Calculated properties

Q: What does rev-vdW-DF2 on r2SCAN+rVV10 geometries give for one N2 molecule in C₉₆H₅₄ model of a-C:H at 36 at% H (remark: not checked against measurements; the glass is a bond-switching model; for the intact gas, which may also react with the glass)?
A: The incorporation energy at the lowest-energy site (relative to the isolated gas species, negative if bound, median of 5 supercells) is -0.29 eV.

Q: What does r2SCAN+rVV10 give for one CO2 molecule in amorphous SiBCN with 8 at.% H (Si₂₈B₂₄N₅₄C₈H₁₀ model) (remark: not checked against measurements; the glass is a bond-switching model; for the intact gas, which may also react with the glass)?
A: The incorporation energy at the lowest-energy site (relative to the isolated gas species, negative if bound, median of 5 supercells) is -0.56 eV and the energy of solution from the free gas into the most stable site, zero-point energy included (negative if bound, median of 5 simulation cells) is -0.55 eV.

Task: estimate the r2SCAN on r2SCAN+rVV10 geometries result for one H2O molecule in a-SiN:H ([H] = 20 at.%, cell composition Si₄₄N₆₂H₂₆) (remark: not checked against measurements; the glass is a bond-switching model; for the intact gas, which may also react with the glass).
Answer: incorporation energy at the lowest-energy site (relative to the isolated gas species, negative if bound, median of 5 supercells) -0.50 eV

Q: What does PBE0-D3(BJ) on r2SCAN+rVV10 geometries give for one Ne atom in amorphous SiOCN with 11 at.% H (Si₄₀O₄₀N₁₈C₁₀H₁₄ model) (remark: not checked against measurements; the glass is a bond-switching model)?
A: The incorporation energy at the lowest-energy site (relative to the isolated gas species, negative if bound, median of 5 supercells) is -0.09 eV.

Q: What does r2SCAN+rVV10 give for one H2 molecule in densified vitreous SiO₂ (remark: not checked against measurements; the glass is a bond-switching model)?
A: The incorporation energy at the lowest-energy site (relative to the isolated gas species, negative if bound, median of 5 supercells) is -0.10 eV and the energy of solution from the free gas into the most stable site, zero-point energy included (negative if bound, median of 5 simulation cells) is -0.01 eV.

Q: What does rev-vdW-DF2 on r2SCAN+rVV10 geometries give for one N2 molecule in BPSG with an atomic ratio B:P:Si = 3:2:14 (modeled as Si₂₈B₆P₄O₇₅) (remark: not checked against measurements; the glass is a bond-switching model)?
A: The incorporation energy at the lowest-energy site (relative to the isolated gas species, negative if bound, median of 5 supercells) is -0.20 eV.

Task: estimate the rev-vdW-DF2 on r2SCAN+rVV10 geometries result for one N2 molecule in amorphous silicon oxycarbide with 9% C and no H (modelled as Si42C10O64) (remark: not checked against measurements; the glass is a bond-switching model; for the intact gas, which may also react with the glass).
Answer: incorporation energy at the lowest-energy site (relative to the isolated gas species, negative if bound, median of 5 supercells) -0.29 eV

Q: What does r2SCAN on r2SCAN+rVV10 geometries give for one Kr atom in amorphous fluorinated silicon oxide (SiOF) with 7 at.% fluorine (simulation cell Si₃₆F₈O₆₈) (remark: not checked against measurements; the glass is a bond-switching model)?
A: The incorporation energy at the lowest-energy site (relative to the isolated gas species, negative if bound, median of 5 supercells) is -0.06 eV.

Task: estimate the r2SCAN+rVV10 result for one CO molecule in amorphous SiO2 with one OH group to six Si (modelled as Si36O75H6) (remark: not checked against measurements; the glass is a bond-switching model).
Answer: incorporation energy at the lowest-energy site (relative to the isolated gas species, negative if bound, median of 5 supercells) -0.34 eV and energy of solution from the free gas into the most stable site, zero-point energy included (negative if bound, median of 5 simulation cells) -0.30 eV

Task: estimate the r2SCAN+rVV10 result for one HF molecule in PSG with a cation fraction P/(P + Si) of 1/9 (model Si₃₂P₄O₇₄) (remark: not checked against measurements; the glass is a bond-switching model).
Answer: incorporation energy at the lowest-energy site (relative to the isolated gas species, negative if bound, median of 5 supercells) -0.80 eV and energy of solution from the free gas into the most stable site, zero-point energy included (negative if bound, median of 5 simulation cells) -0.72 eV

Task: estimate the r2SCAN+rVV10 result for one He atom in amorphous Ga2O3 (remark: not checked against measurements; a learned potential made the glass).
Answer: incorporation energy at the lowest-energy site (relative to the isolated gas species, negative if bound, median of 5 supercells) 0.10 eV and energy of solution from the free gas into the most stable site, zero-point energy included (negative if bound, median of 5 simulation cells) 0.15 eV

Task: estimate the r2SCAN+rVV10 result for one Kr atom in Al₂O₃ glass (remark: not checked against measurements; a learned potential made the glass).
Answer: incorporation energy at the lowest-energy site (relative to the isolated gas species, negative if bound, median of 5 supercells) 1.66 eV and energy of solution from the free gas into the most stable site, zero-point energy included (negative if bound, median of 5 simulation cells) 1.68 eV

Q: What does r2SCAN on r2SCAN+rVV10 geometries give for one NH3 molecule in organosilicate glass (SiCOH) with 25% of its bridges as Si-CH₂-Si (Si₃₂C₁₆O₄₈H₃₂ model) (remark: not checked against measurements; the glass is a bond-switching model)?
A: The incorporation energy at the lowest-energy site (relative to the isolated gas species, negative if bound, median of 5 supercells) is -0.29 eV.

Q: What does r2SCAN on r2SCAN+rVV10 geometries give for one H2 molecule in MgSiO₃ glass (remark: not checked against measurements; a learned potential made the glass)?
A: The incorporation energy at the lowest-energy site (relative to the isolated gas species, negative if bound, median of 5 supercells) is -0.02 eV.

Q: What does PBE0-D3(BJ) on r2SCAN+rVV10 geometries give for one He atom in Si₄O₅N₂ glass (remark: not checked against measurements; a learned potential made the glass)?
A: The incorporation energy at the lowest-energy site (relative to the isolated gas species, negative if bound, median of 5 supercells) is -0.04 eV.

Task: estimate the r2SCAN+rVV10 result for one H2O molecule in Al₃O₃N glass (remark: not checked against measurements; a learned potential made the glass; for the intact gas, which may also react with the glass).
Answer: incorporation energy at the lowest-energy site (relative to the isolated gas species, negative if bound, median of 5 supercells) -0.22 eV and energy of solution from the free gas into the most stable site, zero-point energy included (negative if bound, median of 5 simulation cells) -0.09 eV

Task: estimate the r2SCAN+rVV10 result for one He atom in Al₂SiO₅ glass (remark: not checked against measurements; a learned potential made the glass; in some cells counted from a lower form of the glass).
Answer: incorporation energy at the lowest-energy site (relative to the isolated gas species, negative if bound, median of 5 supercells) 0.02 eV and energy of solution from the free gas into the most stable site, zero-point energy included (negative if bound, median of 5 simulation cells) 0.05 eV

Task: estimate the PBE0-D3(BJ) on r2SCAN+rVV10 geometries result for one He atom in porous organosilicate glass (SiCOH) with two methyl groups to three Si (modelled as Si27C18O45H54) (remark: not checked against measurements; the glass is a bond-switching model).
Answer: incorporation energy at the lowest-energy site (relative to the isolated gas species, negative if bound, median of 5 supercells) -0.04 eV

Q: What does rev-vdW-DF2 on r2SCAN+rVV10 geometries give for one NO molecule in organosilicate glass (SiCOH) with CH3/Si = 1/3 (Si₃₀C₁₀O₅₅H₃₀ model) (remark: not checked against measurements; the glass is a bond-switching model; the search can miss sites where the gas takes an electron or reacts; in some cells a lower site may be missing)?
A: The incorporation energy at the lowest-energy site (relative to the isolated gas species, negative if bound, median of 5 supercells) is -0.26 eV.

Task: estimate the r2SCAN on r2SCAN+rVV10 geometries result for one HF molecule in hydrogenated amorphous silicon, with 10% H (modelled as H12Si108) (remark: not checked against measurements; a learned potential made the glass; for the intact gas, which may also react with the glass).
Answer: incorporation energy at the lowest-energy site (relative to the isolated gas species, negative if bound, median of 5 supercells) -0.21 eV

Q: What does PBE0-D3(BJ) on r2SCAN+rVV10 geometries give for one Kr atom in amorphous Si2N2O (remark: not checked against measurements; a learned potential made the glass; in some cells counted from a lower form of the glass)?
A: The incorporation energy at the lowest-energy site (relative to the isolated gas species, negative if bound, median of 5 supercells) is 0.52 eV.

Task: estimate the r2SCAN+rVV10 result for one Ar atom in amorphous Ta2O5 (remark: not checked against measurements; a learned potential made the glass).
Answer: incorporation energy at the lowest-energy site (relative to the isolated gas species, negative if bound, median of 5 supercells) 0.17 eV and energy of solution from the free gas into the most stable site, zero-point energy included (negative if bound, median of 5 simulation cells) 0.19 eV

Task: estimate the r2SCAN on r2SCAN+rVV10 geometries result for one He atom in AlN glass (remark: not checked against measurements; a learned potential made the glass).
Answer: incorporation energy at the lowest-energy site (relative to the isolated gas species, negative if bound, median of 5 supercells) 0.60 eV

Task: estimate the r2SCAN on r2SCAN+rVV10 geometries result for one H2O molecule in hydrogenated amorphous silicon carbide (SiC:H) with 42% H (modelled as Si40C44H60) (remark: not checked against measurements; the glass is a bond-switching model).
Answer: incorporation energy at the lowest-energy site (relative to the isolated gas species, negative if bound, median of 5 supercells) -0.25 eV